Calculations on Cs$_{4}$PdPtNi$_{2}$H$_{12}$ (C2/m, monoclinic) with r2SCAN yield a D$_{calc}$ of 4.725 g cm⁻³, a mean NN distance of 1.972 angstrom, an a-axis lattice constant of 14.72 angstrom, a length of lattice vector b of 6.265 angstrom, a c of 9.954 angstrom and a β (conventional cell) of 132.5 degrees.
With HSE06, we obtain for GaMgScSe4 (P222, orthorhombic) a D$_{calc}$ of 3.906 g cm⁻³, a mean NN distance of 2.471 angstrom, an a-axis lattice constant of 5.390 angstrom, a length of lattice vector b of 5.981 angstrom, a c of 5.997 angstrom and a mean separation ⟨d⟩ between scandium and its 4 closest neighbors of 2.584 angstrom.
With r2SCAN, we obtain for ordered CdGeP$_{0.5}$As$_{1.5}$ (C2, monoclinic) a D$_{calc}$ of 5.291 g cm⁻³, a mean NN distance of 2.439 angstrom, an a-axis lattice constant of 12.60 angstrom, a length of lattice vector b of 5.947 angstrom, a c of 5.907 angstrom and a β (conventional cell) of 117.4 degrees.
Calculations on Cs2KMoBrCl5 (I4mm) with HSE06 yield a D$_{calc}$ of 3.268 g cm⁻³, a mean NN distance of 2.796 angstrom, an a-axis lattice constant of 7.723 angstrom, a c of 11.21 angstrom, an average Br nearest-neighbor distance of 2.605 angstrom and an average Cl nearest-neighbor distance of 2.448 angstrom.
With r2SCAN, we obtain for the barium strontium niobium oxide BaSr$_{2}$Nb$_{2}$O$_{8}$ (R3m, rhombohedral) a D$_{calc}$ of 4.882 g cm⁻³, a mean NN distance of 1.997 angstrom, an a-axis lattice constant of 5.986 angstrom, a c of 20.59 angstrom, a mean separation ⟨d⟩ between barium and its 4 closest neighbors of 2.593 angstrom and a mean separation ⟨d⟩ between strontium and its 4 closest neighbors of 2.601 angstrom.
With HSE06, we obtain for Rb6Na2Au4BiSb3 (Cm) a D$_{calc}$ of 5.544 g cm⁻³, a mean NN distance of 3.127 angstrom, an a-axis lattice constant of 12.91 angstrom, a length of lattice vector b of 13.33 angstrom, a c of 8.018 angstrom and a β (conventional cell) of 123.5 degrees.
Calculations on ordered RbKCdSn$_{0.5}$Si$_{0.5}$ (Amm2, orthorhombic) with r2SCAN yield a D$_{calc}$ of 3.436 g cm⁻³, a mean NN distance of 3.151 angstrom, an a-axis lattice constant of 6.515 angstrom, a length of lattice vector b of 10.97 angstrom, a c of 8.396 angstrom and a mean separation ⟨d⟩ between tin and its 2 closest neighbors of 2.774 angstrom.
With PBEsol, we obtain for LiCuZnHfS$_{4}$ (P222, orthorhombic) a D$_{calc}$ of 4.612 g cm⁻³, a mean NN distance of 2.322 angstrom, an a-axis lattice constant of 5.358 angstrom, a length of lattice vector b of 5.404 angstrom, a c of 5.503 angstrom and a mean separation ⟨d⟩ between copper and its 4 closest neighbors of 2.295 angstrom.
With r2SCAN, we obtain for Ag2FeCuAs2O8 (P-4) a D$_{calc}$ of 5.190 g cm⁻³, a mean NN distance of 1.835 angstrom, an a-axis lattice constant of 5.687 angstrom, a c of 6.063 angstrom, a mean separation ⟨d⟩ between copper and its 4 closest neighbors of 1.965 angstrom and a mean separation ⟨d⟩ between iron and its 4 closest neighbors of 1.971 angstrom.
Calculations on the Re-Mo-Au compound ReMoAu$_{10}$ (Imm2, orthorhombic) with r2SCAN yield a D$_{calc}$ of 18.18 g cm⁻³, a mean NN distance of 2.804 angstrom, an a-axis lattice constant of 8.598 angstrom, a length of lattice vector b of 9.645 angstrom, a c of 4.961 angstrom and a mean separation ⟨d⟩ between molybdenum and its 12 closest neighbors of 2.887 angstrom.
Calculations on the Ta-Ti-Cu-Ga compound Ta$_{3}$TiCu$_{6}$Ga$_{2}$ (Cm, monoclinic) with r2SCAN yield a D$_{calc}$ of 10.79 g cm⁻³, a mean NN distance of 2.662 angstrom, an a-axis lattice constant of 7.498 angstrom, a length of lattice vector b of 7.650 angstrom, a c of 6.253 angstrom and a β (conventional cell) of 107.5 degrees.
Calculations on Ag$_{2}$CdSnTeS$_{2}$Se (Cm, monoclinic) with HSE06 yield a D$_{calc}$ of 5.370 g cm⁻³, a mean NN distance of 2.538 angstrom, an a-axis lattice constant of 8.635 angstrom, a length of lattice vector b of 8.297 angstrom, a c of 7.525 angstrom and a β (conventional cell) of 124.6 degrees.
With PBEsol, we obtain for CaPb$_{3}$Ge$_{2}$O$_{8}$ (C2, monoclinic) a D$_{calc}$ of 7.353 g cm⁻³, a mean NN distance of 1.947 angstrom, an a-axis lattice constant of 6.875 angstrom, a length of lattice vector b of 9.751 angstrom, a c of 6.895 angstrom and a β (conventional cell) of 114.0 degrees.
Calculations on Sn$_{2}$TiTe$_{5}$Se (Cm, monoclinic) with rev-vdW-DF2 yield a D$_{calc}$ of 6.238 g cm⁻³, a mean NN distance of 2.758 angstrom, an a-axis lattice constant of 7.245 angstrom, a length of lattice vector b of 12.66 angstrom, a β (conventional cell) of 90.67 degrees and a mean separation ⟨d⟩ between selenium and its 3 closest neighbors of 2.746 angstrom.
Calculations on YScGa$_{6}$Al$_{4}$N$_{12}$ (C2, monoclinic) with r2SCAN yield a D$_{calc}$ of 4.849 g cm⁻³, a mean NN distance of 1.935 angstrom, an a-axis lattice constant of 9.059 angstrom, a length of lattice vector b of 9.133 angstrom, a c of 7.221 angstrom and a β (conventional cell) of 108.3 degrees.
With PBEsol, we obtain for Zn5Cd3S8 (Cm) a D$_{calc}$ of 4.508 g cm⁻³, a mean NN distance of 2.356 angstrom, an a-axis lattice constant of 26.52 angstrom, a length of lattice vector b of 3.890 angstrom, a c of 6.797 angstrom and a β (conventional cell) of 104.7 degrees.
With r2SCAN, we obtain for the Ir-Cu-Au-Zn compound Ir$_{4}$CuAuZn$_{6}$ (C2/m, monoclinic) a D$_{calc}$ of 14.38 g cm⁻³, a mean NN distance of 2.576 angstrom, an a-axis lattice constant of 8.374 angstrom, a length of lattice vector b of 6.216 angstrom, a c of 6.648 angstrom and a β (conventional cell) of 108.3 degrees.
With r2SCAN, we obtain for V$_{6}$GeAs (Pm-3, cubic) a D$_{calc}$ of 7.129 g cm⁻³, a mean NN distance of 2.421 angstrom, a mean separation ⟨d⟩ between germanium and its 12 closest neighbors of 2.646 angstrom and a mean separation ⟨d⟩ between arsenic and its 12 closest neighbors of 2.638 angstrom.
With r2SCAN, we obtain for the magnesium copper gold germanide Mg$_{8}$Cu$_{5}$AuGe$_{2}$ (C2/m, monoclinic) a D$_{calc}$ of 5.468 g cm⁻³, a mean NN distance of 2.701 angstrom, an a-axis lattice constant of 15.06 angstrom, a length of lattice vector b of 4.486 angstrom, a c of 7.794 angstrom and a β (conventional cell) of 99.78 degrees.
Calculations on ordered ZnSe$_{0.5}$Te$_{0.5}$ (I-42m, tetragonal) with r2SCAN yield a D$_{calc}$ of 5.487 g cm⁻³, a mean NN distance of 2.510 angstrom, an a-axis lattice constant of 5.896 angstrom, a c of 23.49 angstrom and a mean separation ⟨d⟩ between zinc and its 4 closest neighbors of 2.552 angstrom.
With r2SCAN, we obtain for the Hf-Ti-Pt-Ni compound HfTiPt$_{3}$Ni$_{3}$ (Fmmm, orthorhombic) a D$_{calc}$ of 14.78 g cm⁻³, a mean NN distance of 2.636 angstrom, an a-axis lattice constant of 7.570 angstrom, a length of lattice vector b of 7.707 angstrom, a c of 15.22 angstrom and a mean separation ⟨d⟩ between titanium and its 12 closest neighbors of 2.688 angstrom.
With r2SCAN, we obtain for ordered Hf$_{0.25}$Ti$_{0.75}$WAs$_{2}$ (Cm, monoclinic) a D$_{calc}$ of 10.09 g cm⁻³, a mean NN distance of 2.525 angstrom, an a-axis lattice constant of 12.31 angstrom, a length of lattice vector b of 6.884 angstrom, a c of 8.895 angstrom and a β (conventional cell) of 133.6 degrees.
With HSE06, we obtain for Cs2RuF2I2Br2 (Fmmm) a D$_{calc}$ of 4.056 g cm⁻³, a mean NN distance of 2.631 angstrom, an a-axis lattice constant of 10.69 angstrom, a length of lattice vector b of 10.64 angstrom, a c of 11.79 angstrom and an average Br nearest-neighbor distance of 2.513 angstrom.
Calculations on Y8C2BiSb3 (Amm2) with r2SCAN yield a D$_{calc}$ of 5.985 g cm⁻³, a mean NN distance of 2.640 angstrom, an a-axis lattice constant of 6.786 angstrom, a length of lattice vector b of 6.786 angstrom, a c of 15.78 angstrom and a mean separation ⟨d⟩ between antimony and its 9 closest neighbors of 3.318 angstrom.
As measured, YAsO4 (I41/amd) has a density of 4.866 g/cm³ (chernovite, single crystal, calculated from X-ray cell) and a = 7.039, c = 6.272 Å (chernovite, single crystal). Calculations on zircon-type yttrium arsenate (I4$_{1}$/amd, tetragonal) with PBEsol yield a D$_{calc}$ of 4.815 g cm⁻³, a mean NN distance of 1.805 angstrom, an a-axis lattice constant of 7.064 angstrom, a c of 6.298 angstrom and a mean separation ⟨d⟩ between arsenic and its 4 closest neighbors of 1.709 angstrom.
Calculations on CeMnFeGe2 (I-4m2) with PBEsol yield a D$_{calc}$ of 8.079 g cm⁻³, a mean NN distance of 2.512 angstrom, a mean separation ⟨d⟩ between iron and its 4 closest neighbors of 2.369 angstrom and a mean separation ⟨d⟩ between manganese and its 4 closest neighbors of 2.369 angstrom.
With r2SCAN, we obtain for La2Co2B3C (P1) a D$_{calc}$ of 6.238 g cm⁻³, a mean NN distance of 1.974 angstrom, an a-axis lattice constant of 3.988 angstrom, a length of lattice vector b of 4.035 angstrom, a c of 7.440 angstrom and an average C nearest-neighbor distance of 1.484 angstrom.
Calculations on RuRhPt$_{2}$Co$_{2}$Al$_{6}$ (I4mm, tetragonal) with PBEsol yield a D$_{calc}$ of 9.372 g cm⁻³, a mean NN distance of 2.527 angstrom, an a-axis lattice constant of 4.224 angstrom, a c of 17.36 angstrom, a mean separation ⟨d⟩ between ruthenium and its 14 closest neighbors of 2.731 angstrom and a mean separation ⟨d⟩ between rhodium and its 14 closest neighbors of 2.733 angstrom.
Calculations on YSbO$_{3}$ (R3m, rhombohedral) with r2SCAN yield a D$_{calc}$ of 4.848 g cm⁻³, a mean NN distance of 2.027 angstrom, an a-axis lattice constant of 6.221 angstrom, a c of 7.931 angstrom and a mean separation ⟨d⟩ between antimony and its 6 closest neighbors of 2.643 angstrom.
With r2SCAN, we obtain for Ga6Al4AsN3P6 (C2) a D$_{calc}$ of 4.005 g cm⁻³, a mean NN distance of 2.149 angstrom, an a-axis lattice constant of 5.194 angstrom, a length of lattice vector b of 25.49 angstrom, a c of 5.192 angstrom and a β (conventional cell) of 90.60 degrees.
Calculations on ordered Hg$_{0.2}$Zn$_{0.8}$Se$_{0.6}$S$_{0.2}$Te$_{0.2}$ (Pm, monoclinic) with PBEsol yield a D$_{calc}$ of 5.959 g cm⁻³, a mean NN distance of 2.448 angstrom, an a-axis lattice constant of 7.019 angstrom, a length of lattice vector b of 4.046 angstrom, a c of 17.01 angstrom and a β (conventional cell) of 97.88 degrees.
Calculations on CuAgSiSe$_{3}$ (P1, triclinic) with r2SCAN yield a D$_{calc}$ of 5.342 g cm⁻³, a mean NN distance of 2.359 angstrom, a mean separation ⟨d⟩ between copper and its 4 closest neighbors of 2.398 angstrom and a mean separation ⟨d⟩ between silver and its 4 closest neighbors of 2.645 angstrom.